- hydroxylated α-cristobalite SiO$_2$(101) (single silanols, 4.9 OH/nm²), band of the C-H stretch of CH2 bonded to C and N (the higher in wavenumber of 2 such; one mode per cell) at the reacting site before the step O-Hf(NEtMe)(OH)2* + H2O → O-Hf(OH)3* + HNEtMe (earlier: Hf(NEtMe)4 binds at O-H and loses NEtMe as HNEtMe, then H2O replaces the grafted group's NEtMe with OH, releasing HNEtMe (twice)), 1.6 nm² surface cell: rev-vdW-DF2 d$_{avg}$ of the bonds involved in the stretching mode 1.103 angstrom
- second transition state in the aqueous cleavage of the In-O bond of In(OH)2(H2O)-OGa(OH)2(H2O) (a cluster model of an oxide of In, Ga, Zn or Sn, such as IGZO or ITO) by oxalic acid, 3 further explicit waters, etchant at 1 mol/L, a path on which the metal first binds the new group; at this point: In-O forms: B3LYP-D4/C-PCM distance between the central In and the leaving O 2.181 angstrom, unsigned wavenumber of the imaginary mode 68 cm-1, interatomic distance r(In-O) for the developing bond 3.252 angstrom, angle of the bond being formed to the leaving-group bond 82 degrees
- CdTe, rhodium substitutional on cadmium, chemical potentials referenced to the elemental phases: r2SCAN+rVV10 with HSE06 band edges (remark: not checked against measurements) defect formation enthalpy with the Fermi energy at midgap 2.10 eV, most stable charge state with the Fermi level at midgap 0.00 e
- the reaction AlH3(N(CH3)3)* → AlH3* + N(CH3)3* on Al/Sc-terminated Al3Sc(111) precovered with 2.5 Me-amd per nm², 2.03 nm² cell, Me-amd: N,N'-dimethylacetamidinate: harmonic transition-state theory on rev-vdW-DF2 (remark: this method missed its lab check on clean surfaces' barriers; the layer rearranges into a higher form than its reference, and a lower one may exist; it may split as it lands; only an estimate, as no saddle converged; may be too fast, as any rise to the separated fragments isn't counted) log10 of the forward rate coefficient in s⁻¹ at 200 °C 9.0, log10 of the forward rate coefficient in s⁻¹ at 300 °C 9.9, log10 of the forward rate coefficient in s⁻¹ at 400 °C 10.5
- 4H-SiC, carbon–scandium defect pair (C$_\text{i}$–Sc$_\text{Si}$), global-minimum configuration found for each charge state: HSE (remark: not checked against measurements) change in charged-state formation energy at E$_F$ = VBM, q = -1, hydrostatic ΔV/V = -1.5% 429 meV, change in charged-state formation energy at E$_F$ = VBM, q = -1, hydrostatic ΔV/V = +1.5% -420 meV, change in defect formation energy at -2% biaxial strain in the (001) plane for charge state -1, with the Fermi level at the VBM 1254 meV, change in defect formation energy at +2% biaxial strain in the (001) plane for charge state -1, with the Fermi level at the VBM -1403 meV, formation energy at -1% strain under [100] uniaxial stress relative to the unstrained crystal, charge state -1, energetically most favourable orientation, Fermi level at the valence band maximum 96 meV, formation energy at +1% strain under [100] uniaxial stress relative to the unstrained crystal, charge state -1, energetically most favourable orientation, Fermi level at the valence band maximum -355 meV
- luzonite Ga3AlAs4 (space group P-43m), interstitial Mg, an ordered alloy: DD-RSH-CAM (remark: the guest may have taken a host atom's site) r$_{min}$(Mg–As), charge state q = 0 2.44 angstrom
- Si(100) slab with I surface coverage of 13.5 atoms per square nanometre, built from the bare p(2×2) surface with buckled dimers, 1.18 nm² supercell: r2SCAN+rVV10 (remark: a rebuilt layer, which a real surface needn't reach) pre-modification mean Bader charge of surface Si that becomes bonded to 1 added I -0.13 e, mean atoms-in-molecules (AIM) Bader charge after the modification for surface Si having 1 added I in its coordination shell 0.32 e, initial mean bond distance to back-bonded Si neighbours, intact bonds, for surface Si that takes up 1 added I 2.359 angstrom, mean bond distance from surface Si carrying 1 added I to its back-bonded Si neighbours, intact bonds, after modification 2.374 angstrom
- cubic CoSi$_2$ (space group Fm-3m), diffusion of interstitial oxygen, exposed to O$_2$ at 1 bar, extrapolated from infinite dilution, ignoring compound formation: PBEsol + harmonic transition-state theory on rescaled r2SCAN geometries and vibrations (remark: not checked against measurements; one saddle of the network is mostly a move of host atoms, with an assumed prefactor; one hop wasn't confirmed by a DFT saddle, so a barrier may be higher; beyond the dilute limit, so only a formal value) log₁₀ of the permeability Φ (atoms m⁻¹ s⁻¹) at 100 °C 18.1, log₁₀ of the permeability Φ (atoms m⁻¹ s⁻¹) at 400 °C 18.2, log₁₀ of the permeability Φ (atoms m⁻¹ s⁻¹) at 800 °C 18.3
- RhSi (space group P213), cleavage on the (110) plane, B20 structure, cut between atomic planes 0.44 Å apart, with Si outermost on both sides: RPBE on rescaled r2SCAN geometries (remark: not checked against measurements) ideal work of separation to form two surfaces relaxed with (1×1) periodicity 2.66 J/m^2, unrelaxed work of separation (both surfaces combined) 3.00 J/m^2, maximum traction under rigid separation (estimated at the r2SCAN peak-traction opening) 26.4 GPa
- O interstitial in 4:1:1 (In:Ga:Zn) amorphous In-Ga-Zn oxide, site hosting a peroxo group at defect charge 0, one O bound to two In (2.15, 2.37 Å) and the other to three In (2.15, 2.28, 2.38 Å): HSE06 (relaxed in HSE06) (remark: a learned potential made the glass; not checked against measurements, and a related check on crystals missed; the RPA puts such levels lower in energy; one site in one model; includes a lasting rearrangement of the glass) trap depth E$_c$ − E$_t$ (0/2−) 0.84 eV
- bare surface of amorphous InGaZnO$_4$, reaction SiCl4 → SiCl3* + Cl* (dissociative adsorption), cell area 1.16 nm²: r2SCAN+rVV10 (remark: one patch of a glass that a learned potential made; charges from the smooth valence density) q$_{Bader}$ of the atoms that came from the gas, with the products adsorbed 0.23 e
- splitting of surface-bound AlI$_3$ into surface-bound AlI$_2$ and I on the Al/Rh-terminated (110) face of RhAl already carrying 5.9 adsorbed chlorine atoms per square nanometer, supercell area of 1.01 nm²: optB88-vdW//rev-vdW-DF2 (remark: the same calculation in rev-vdW-DF2 missed its lab check on clean surfaces' barriers; the saddle has no imaginary mode on a rigid slab) E$_{TS}$ relative to the gas-phase reactant -1.61 eV